First-principles data

We ran DFT-r2SCAN on interstitial Cr (Crᵢ) diffusion in hafnium diboride (P6/mmm) (remark: not checked against measurements; may not be converged with the cell's size) and found that its solution energy at the highest saddle (against bulk Cr) is 11.91 eV.
When Be migration by the interstitial mechanism in MoSi2 (I4/mmm) is calculated with RPBE on r2SCAN geometries (remark: not checked against measurements; may not be converged with the cell's size), the solution energy at the highest saddle (against bulk Be) is 4.75 eV.
When interstitial Ir (Irᵢ) diffusion in tungsten disilicide (I4/mmm) is calculated with RPBE on r2SCAN geometries (remark: not checked against measurements; may not be converged with the cell's size), the solution energy at the highest saddle (against bulk Ir) is 7.49 eV.
We ran optB86b-vdW on r2SCAN geometries on interstitial Ga (Gaᵢ) diffusion in tantalum nitride (P6̄2m) (remark: not checked against measurements; may not be converged with the cell's size) and found that its solution energy at the highest saddle (against bulk Ga) is 10.65 eV.
When Pd migration by the interstitial mechanism in ZrB2 (P6/mmm) is calculated with optB86b-vdW on r2SCAN geometries (remark: not checked against measurements; may not be converged with the cell's size), the solution energy at the highest saddle (against bulk Pd) is 10.82 eV.
When Pd migration by the interstitial mechanism in W (Pm-3n) is calculated with RPBE on r2SCAN geometries (remark: not checked against measurements), the solution energy at the highest saddle (against bulk Pd) is 7.55 eV.
When interstitial Au (Auᵢ) diffusion in titanium diboride (P6/mmm) is calculated with DFT-r2SCAN (remark: not checked against measurements; may not be converged with the cell's size), the solution energy at the highest saddle (against bulk Au) is 14.31 eV.